compound & symmetry & method & net magnetic moment μ [Bohr magnetons per atom] \\
\hline
Cu$_4$Cs$_3$O$_8$ & P$\bar{1}$ & r2SCAN meta-GGA & 0.07 \\